First-principles data

Crystal; Space group; System; Theory; Remark; Result
CH3OH(ads) → CH2OH(ads) + H(ads) on Ru(0001) at an O precoverage of 5.9 nm⁻²; -; 1.02 nm² cell; harmonic transition-state theory on optB88-vdW//rev-vdW-DF2; "the same calculation in rev-vdW-DF2 missed its lab check on clean surfaces' barriers; the barrier may be too high, as the path starts above the reactants' lowest state; any barrier to entering the layer is left out"; log10 of the unblocked reaction probability per gas-surface encounter at 300 °C (no blocking by the layer) -4.4
a-Ga-Zn-O (cation ratio Ga:Zn = 5:1); -; "Ga atom (neighbours O at 1.78, 1.85, 1.86 and 1.88 Å; nearest metal Ga at 3.05 Å; 2.3 Å from the defect) at an O vacancy with two H 3.8 and 4.0 Å away (charge +1; as unbonded H and H on metal; the missing O was bonded to 3 Ga; the metals nearest to the vacant site are Ga at 1.7 Å, Ga at 2.1 Å, Ga at 2.5 Å, Ga at 3.0 Å and Ga at 3.4 Å)"; LAK on r2SCAN geometries; "a learned potential made the glass; this form is never the stable one in HSE06"; "s-orbital spin population in the atom's PAW sphere -0.006 electrons; atomic p spin population (PAW sphere) -0.007 electrons; d spin density integrated over the atom's PAW sphere 0.006 electrons"
α-cristobalite SiO2(101) with 4.9 single silanols per nm²; -; those unreacted O-H bonds that were held in place (1 per cell) around the step In-O-H* + HfCl4 → In-O-HfCl3* + HCl (earlier: InMe3 binds at O-H and loses Me as CH4, then H2O replaces the grafted group's Me with OH, releasing CH4 (twice)), 1.6 nm² cell; finite-field PBEsol; "not checked against measurements; another conformer than in r2SCAN+rVV10; the product may have lower forms; each bond is taken as a local mode"; total infrared stretching intensity after the reaction step, polarised perpendicular to the surface 17 km/mol
half-monolayer (2×1) phase of O in triply coordinated sites on Mo(110); -; "surface Mo atom (bonded to 2 O and 10 Mo, and to O of the adsorbate; 1.0 Å below the adsorbate-free surface's top heavy atom) beside reacted Hf(OtBu)4 (split into C12H27HfO3 (on O) and C4H9O (on Mo)), coverage 0.55 per nm²"; RPBE ΔSCF on r2SCAN+rVV10 geometries; "its lab check passed, but had no case like this; other products may be lower"; "BE(Mo 3d5/2) relative to the Fermi edge with single-line experimental calibration 228.41 eV; Mo 3d5/2 core-level shift with respect to the substrate line 0.52 eV"
amorphous phase of In-Ga-Zn-O with 2:1:3 cation stoichiometry; -; "O atom (bonded to 1 In, 1 Ga and 2 Zn; 3.85 Å from the defect) at two interstitial H from a split H2 (charge 0; as one H on metal and a hydroxyl; the metals nearest to either H are Zn at 1.7 Å, Zn at 1.8 Å, Zn at 2.2 Å, In at 2.6 Å and In at 2.8 Å)"; r2SCAN; "not checked against measurements; a learned potential made the glass; with the core hole its sign may differ"; "O 1s binding energy shift in the initial-state approximation, relative to the O mean in the pristine film -0.27 eV; initial-state O 1s core-level shift (CLS) from the same atom's binding energy in the pristine structure -0.02 eV"
gallium nitride GaN; -; (Fe_Ga–Be_i) defect complex, charge +2, Cs symmetry, local vibrational mode: the 2nd highest of 5; PBEsol at r2SCAN's lattice; -; ω_harm 807 1/cm
SiC; P63mc; W on Si's site at the C core of the basal 90° Shockley partial, 4H polytype, Burgers vector 1/3⟨1-100⟩, line along ⟨11-20⟩, glide plane (0001), core structure: glide set, with the single-period reconstruction, one defect per 12.3 Å of line; r2SCAN; "this method missed its lab check in Si; the clean core has a lower form, which was corrected for"; "Eb to the dislocation (Eb > 0 attractive), EF − E_VBM = 0.51 eV 1.69 eV; Eb to the dislocation (Eb > 0 attractive), EF − E_VBM = 2.07 eV 2.78 eV"
Cu; Fm-3m; Co-Mn pair (Co on Cu's site and Mn on Cu's site), 108-site supercell, 4.38 Å apart, on lattice sites 4.37 Å apart, sharing 2 host neighbours, parallel moments; PBEsol on rescaled r2SCAN geometries; the same calculation in r2SCAN missed its lab check on indium's pairs in Cu and Ag; pair binding energy (positive when binding is favorable) 0.051 eV
Si; -; (B_Si–Te_Si) defect complex, net spin 0 μB at charge +1 and 1 μB at charge 0; DD-r2SCAN; "depends on the cell's size; such barriers missed their lab check, and real ones can be far lower"; activation barrier for capture of an electron at charge +1, Marcus model 0.18 eV
a-In-Zn-O (cation ratio In:Zn = 1:5); -; "O atom (bonded to 4 Zn; 2.94 Å from the defect) at an O vacancy (charge +2; the missing O was bonded to 4 Zn; nearest metals Zn at 1.9 Å, Zn at 2.2 Å, Zn at 2.5 Å, Zn at 2.5 Å and Zn at 3.3 Å)"; HSE06 on r2SCAN geometries; "such values missed their lab check; a learned potential made the glass"; ¹⁷O quadrupolar coupling constant C_Q 3.89 MHz
amorphous In-Ga oxide (In:Ga = 1:5); -; O atom (bonded to 1 In and 2 Ga at 1.84 to 2.14 Å), defect-free, quenched sample 8; r2SCAN; "such values missed their lab check; a learned potential made the glass"; "¹⁷O quadrupolar coupling constant C_Q 5.34 MHz; quadrupolar asymmetry 0.67"
NbC; Fm-3m; La on Nb's site; optB86b-vdW on r2SCAN geometries; "not checked against measurements; may not be converged with the cell's size"; dissolution energy of La with elemental bulk La and Nb as reference states 3.91 eV